{"compound": "Rb6NpO6", "space_group": "R-3", "method": "r2SCAN+U", "mean Rb Bader volume [Å³]": 26.6, "mean Np Bader volume [Å³]": 14.4, "mean O Bader volume [Å³]": 17.0}
{"compound": "Ag3ReCl2F6", "space_group": "C2/m", "method": "r2SCAN", "mean Ag Bader volume [Å³]": 21.2, "mean Re Bader volume [Å³]": 10.3, "mean Cl Bader volume [Å³]": 27.6, "mean F Bader volume [Å³]": 13.9}
{"compound": "Bi3SeCl7", "space_group": "P3m1", "method": "r2SCAN+rVV10", "mean Bi Bader volume [Å³]": 21.3, "mean Se Bader volume [Å³]": 34.8, "mean Cl Bader volume [Å³]": 33.4}
{"compound": "BaRu4Si4", "space_group": "P42/n", "method": "r2SCAN", "mean Ba Bader volume [Å³]": 23.9, "mean Ru Bader volume [Å³]": 19.1, "mean Si Bader volume [Å³]": 13.3}
{"compound": "Y3Co2Al5", "space_group": "P4/mbm", "method": "r2SCAN", "mean Y Bader volume [Å³]": 16.2, "mean Co Bader volume [Å³]": 24.3, "mean Al Bader volume [Å³]": 17.7}
{"compound": "FeTaMoO6", "space_group": "P42nm", "method": "r2SCAN+U", "mean Fe Bader volume [Å³]": 9.4, "mean Ta Bader volume [Å³]": 9.0, "mean Mo Bader volume [Å³]": 9.4, "mean O Bader volume [Å³]": 12.5}
{"compound": "MgCr2Pt9", "space_group": "P4/mmm", "method": "r2SCAN", "mean Mg Bader volume [Å³]": 4.9, "mean Cr Bader volume [Å³]": 9.4, "mean Pt Bader volume [Å³]": 17.3}
{"compound": "PdPt6Zn", "space_group": "P4/mmm", "method": "r2SCAN", "mean Pd Bader volume [Å³]": 13.6, "mean Pt Bader volume [Å³]": 16.1, "mean Zn Bader volume [Å³]": 9.6}
{"compound": "Cs2CoAt4", "space_group": "P21/m", "method": "r2SCAN+rVV10", "mean Cs Bader volume [Å³]": 41.4, "mean Co Bader volume [Å³]": 16.5, "mean At Bader volume [Å³]": 58.4}
{"compound": "AsP", "space_group": "P3m1", "method": "r2SCAN+rVV10", "mean As Bader volume [Å³]": 23.4, "mean P Bader volume [Å³]": 23.5}
{"compound": "Mg2(OH)3Cl", "space_group": "Pnma", "method": "r2SCAN", "mean Mg Bader volume [Å³]": 4.9, "mean O Bader volume [Å³]": 17.0, "mean H Bader volume [Å³]": 2.6, "mean Cl Bader volume [Å³]": 29.9}
{"compound": "Tm2Os3Ga10", "space_group": "P4/mbm", "method": "r2SCAN", "mean Tm Bader volume [Å³]": 14.7, "mean Os Bader volume [Å³]": 21.2, "mean Ga Bader volume [Å³]": 15.2}
{"compound": "La2Ir3PtSb4", "space_group": "P-4m2", "method": "r2SCAN", "mean La Bader volume [Å³]": 22.2, "mean Ir Bader volume [Å³]": 24.0, "mean Pt Bader volume [Å³]": 23.1, "mean Sb Bader volume [Å³]": 20.6}
{"compound": "RbCu2Br3", "space_group": "Cmcm", "method": "r2SCAN+rVV10", "mean Rb Bader volume [Å³]": 28.2, "mean Cu Bader volume [Å³]": 14.5, "mean Br Bader volume [Å³]": 34.5}
{"compound": "KCN", "space_group": "R3m", "method": "r2SCAN", "mean K Bader volume [Å³]": 20.9, "mean C Bader volume [Å³]": 15.9, "mean N Bader volume [Å³]": 21.1}
{"compound": "Mn5Fe5Si6", "space_group": "Amm2", "method": "r2SCAN", "mean Mn Bader volume [Å³]": 10.4, "mean Fe Bader volume [Å³]": 11.9, "mean Si Bader volume [Å³]": 13.4}
{"compound": "BaZnGa", "space_group": "Imm2", "method": "r2SCAN", "mean Ba Bader volume [Å³]": 28.0, "mean Zn Bader volume [Å³]": 24.1, "mean Ga Bader volume [Å³]": 26.8}
{"compound": "Ag5AuTe4", "space_group": "C2/m", "method": "r2SCAN+rVV10", "mean Ag Bader volume [Å³]": 19.6, "mean Au Bader volume [Å³]": 22.4, "mean Te Bader volume [Å³]": 34.7}
{"compound": "Fe4Pd15Zn", "space_group": "P4/mmm", "method": "r2SCAN", "mean Fe Bader volume [Å³]": 10.8, "mean Pd Bader volume [Å³]": 15.6, "mean Zn Bader volume [Å³]": 11.3}
{"compound": "Ba4AgAu3", "space_group": "Pm", "method": "r2SCAN", "mean Ba Bader volume [Å³]": 31.0, "mean Ag Bader volume [Å³]": 35.3, "mean Au Bader volume [Å³]": 37.8}
{"compound": "TiTaRh2", "space_group": "P4/mmm", "method": "r2SCAN", "mean Ti Bader volume [Å³]": 8.8, "mean Ta Bader volume [Å³]": 14.7, "mean Rh Bader volume [Å³]": 18.5}
{"compound": "Zr2CoIrBi2", "space_group": "Pm", "method": "r2SCAN", "mean Zr Bader volume [Å³]": 15.3, "mean Co Bader volume [Å³]": 17.0, "mean Ir Bader volume [Å³]": 25.2, "mean Bi Bader volume [Å³]": 26.8}
{"compound": "CuPt2RhO6", "space_group": "Cmmm", "method": "r2SCAN+U", "mean Cu Bader volume [Å³]": 10.1, "mean Pt Bader volume [Å³]": 12.9, "mean Rh Bader volume [Å³]": 15.0, "mean O Bader volume [Å³]": 10.0}
{"compound": "C17H14AuClN2", "space_group": "P-1", "method": "r2SCAN+rVV10", "mean N Bader volume [Å³]": 11.1, "mean H Bader volume [Å³]": 6.4, "mean Au Bader volume [Å³]": 30.2, "mean C Bader volume [Å³]": 10.6, "mean Cl Bader volume [Å³]": 32.9}